DFT results

Crystal & Theory & Valence band lineup (P$_{2}$O$_{5}$ measured from Ca$_{4}$Sb$_{2}$O) [eV] & Conduction band lineup (P$_{2}$O$_{5}$ measured from Ca$_{4}$Sb$_{2}$O) [eV] \\
\hline
Pnma P2O5(100) on I4/mmm Ca4Sb2O(001) & r2SCAN+rVV10 with HSE06 band edges & -7.16 & -0.91 \\